Simulation summary

rock salt AlN with Mg on 8.33% of the cation sites and Sn on 8.33% of the cation sites (stress-free, one quasi-random Al40Mg4Sn4N48 cell) was studied in r2SCAN+rVV10, where its N effective coordination number equals 5.9 and its d_mean(N), bond length equals 2.050 angstrom.